Calculated properties

| Compound | System | Theory | Average nearest-neighbor distance ⟨d_NN⟩ [Å] | Thickness d from the bottommost to the topmost atom [Å] | Nearest-neighbor distance between a substituted site and the rest of the film [Å] |
|---|---|---|---|---|---|
| potassium fluoride | thin (001)-oriented layer, roughly 14 Å in thickness, outermost K sites occupied by Rb | PBE | 2.708 | 11.13 | 2.709 |